compound	symmetry	system	method	remark	result
molybdenum	#229	Mn-N pair (Mn on Mo's site and interstitial N), supercell of 108 sites, pair distance 1.85 Å, 4 shared host neighbours, N with 5 neighbouring Mo	PBEsol on rescaled r²SCAN geometries	not checked against measurements; the functionals find different magnetic states; the interaction reaches far, so further shells and periodic images may matter	binding energy (positive for attraction) 0.978 eV
Cu	Fm-3m	Rh-H pair (Rh on Cu's site and interstitial H), 108-site supercell, 1.73 Å apart, sharing 4 host neighbours, H beside 5 Cu	PBEsol on rescaled r²SCAN geometries	not checked against measurements	binding energy (positive for attraction) 0.212 eV
single C atom on suspended graphene containing a hexavacancy (one C6 ring removed)	-	-	HSE06-D3(BJ) on r²SCAN+rVV10 geometries	barely checked against measurements	E(host) + E(free atom) − E(host + atom) at the lowest-energy site 8.10 eV; deepest-site energy with respect to the adsorbed atom on the undefected layer -7.13 eV
one Ca atom on free-standing monolayer 1H-MoSe2 with O in place of one Se of the upper face	-	-	RPBE on r²SCAN+rVV10 geometries	the same calculation in r2SCAN+rVV10 missed its lab check	depth of the deepest binding site below the free-atom energy (positive if bound) 1.45 eV; relative energy of the permeation transition state (reference: isolated atom) 2.61 eV; energy of the most strongly bound site measured from the adatom state on the pristine sheet -1.01 eV; transition-state energy for passing through the sheet, relative to an adatom on the pristine sheet 3.05 eV